Computed values

Crystal & Symmetry & Theory & Stiffness matrix element C$_{11}$ [GPa] & Stiffness matrix element C$_{12}$ [GPa] & Stiffness matrix element C$_{13}$ [GPa] & Stiffness matrix element C$_{22}$ [GPa] & Stiffness matrix element C$_{23}$ [GPa] & Stiffness matrix element C$_{33}$ [GPa] \\
\hline
ScTi2N & Cmmm & DFT-r2SCAN & 212 & 86.9 & 63.8 & 258 & 39.1 & 282 \\